Calculations on a Ga atom (bonded to 4 O; 3.25 Å from the defect) at an O vacancy holding two H (charge 0; as two H on metals; the missing O was bonded to 3 Ga; nearest metals Ga at 1.9 Å, Ga at 1.9 Å, Ga at 2.1 Å, Ga at 3.1 Å and Ga at 3.6 Å) in amorphous In-Ga oxide (In:Ga = 1:5) with LAK on r²SCAN geometries (remark: such values missed their lab check; a learned potential made the glass) yield a C_Q (e²qQ/h) of ⁷¹Ga of -16.8 MHz. With LAK on r²SCAN geometries, we obtain for a Ga atom (bonded to 4 O at 1.79 to 1.92 Å) (the higher in coupling of 2 such) in amorphous gallium zinc oxide with an atomic Ga:Zn ratio of 2:1 (quenched sample no. 7, free of defects) (remark: such values missed their lab check; a learned potential made the glass; the sign means little, as η is near 1) a C_Q (e²qQ/h) of ⁷¹Ga of -20.2 MHz. Calculations on a Ga atom (bonded to 5 O at 1.87 to 2.02 Å) in amorphous Ga2O3 (quenched sample no. 5, free of defects) with LAK on r²SCAN geometries (remark: such values missed their lab check; a learned potential made the glass) yield a C_Q (e²qQ/h) of ⁷¹Ga of 11.6 MHz. Calculations on a Ga atom (bonded to 5 O; 2.54 Å from the defect) at an O vacancy (charge +2; the missing O was bonded to 2 In and 1 Ga; nearest metals Ga at 2.2 Å, In at 2.5 Å, Ga at 2.5 Å, In at 2.9 Å and In at 3.5 Å) in amorphous indium gallium oxide with an atomic In:Ga ratio of 1:2 with r²SCAN (remark: such values missed their lab check; a learned potential made the glass) yield a C_Q (e²qQ/h) of ⁷¹Ga of -20.8 MHz and an asymmetry parameter of the nuclear quadrupole interaction of 0.81.